First-principles data

crystal, symmetry, case, functional, N(E) within ~0.4 eV of EF [states/eV per atom]
AuAgBiSe3, "P21/m, no. 11", "neutral gold antisite on the bismuth site, 24-atom cell", r2SCAN+rVV10, 0.428